We ran r2SCAN+rVV10 on La6Pb3O2 in I4/mmm, no. 139 and found that its density of states within about 0.4 eV of the Fermi energy is 0.492 states/eV per atom.
When CrRu2 in I4/mmm, no. 139 is calculated with DFT-PBEsol, the density of states within about 0.4 eV of the Fermi energy is 1.275 states/eV per atom, the GH is 151.3 GPa, the polycrystalline Young's modulus (Hill) is 391.2 GPa, the highest Gamma-point phonon wavenumber of the calculated cell is 275.6 cm^-1, the Voigt-Reuss-Hill Poisson ratio ν_VRH is 0.293 and the aggregate compressional wave velocity VP is 6.846 km/s.
We ran vdW-DF-cx on Zr3Ir6Fe2Co in C2/m, no. 12 and found that its density of states within about 0.4 eV of the Fermi energy is 0.990 states/eV per atom, its spin polarization near EF is -22.46 % and its maximum atom-resolved spin moment is 1.952 Bohr magnetons.
We ran DFT (LDA) on V in Im-3m and found that its density of states within about 0.4 eV of the Fermi energy is 1.584 states/eV per atom.
We ran MS2 on GeS2 in Pa-3, no. 205 and found that its density of states within about 0.4 eV of the Fermi energy is 0.293 states/eV per atom.
We ran PBEsol+U on SmRh3B in Pm-3m (remark: doubtful: the cells may be in different spin or electronic states, so their differences needn't come from the stated change) and found that its density of states within about 0.4 eV of the Fermi energy is 1.406 states/eV per atom, its spin polarization near EF is 58.95 % and its maximum atom-resolved spin moment is 5.321 Bohr magnetons.
When NbSe in P-6m2, no. 187 is calculated with MS-PBEl, the density of states within about 0.4 eV of the Fermi energy is 0.663 states/eV per atom.
We ran r2SCAN+D3(BJ) on CsTaF3 in Pm-3m, no. 221 (remark: doubtful: a missing or small moment may come from starting with too little spin, or none) and found that its density of states within about 0.4 eV of the Fermi energy is 0.893 states/eV per atom.